Computed values

At the HISS level, a Si dangling bond bonded to three C atoms near the interface between nitrided SiO2 and the polar faces of 4H-SiC (0.7 Å into the 4H-SiC from interface 1, the Si face, (0001), of 4H-SiC against nitrided SiO2, total charge 0, reaction: Si• + H2S → Si-SH + H) (remark: one path at one site in one model; the bonds that change differ from those named; the end is hardly a minimum; not checked against measurements) shows an energy of the final state relative to the neutral dangling bond alone and H2S in the gas of 1.00 eV. At the HISS level, a near-interface Si dangling bond with three O neighbours in SiO2/Si(001) (model 2) (2.6 Å into the amorphous SiO2 from interface 1, total charge 0, reaction: Si• + H2S → Si-SH + H) (remark: one path at one site in one model; the bonds that change differ from those named; the released atom ends up bonded, not free; an end point may not be fully relaxed; not checked against measurements) shows an energy of the final state relative to the neutral dangling bond alone and H2S in the gas of -0.19 eV.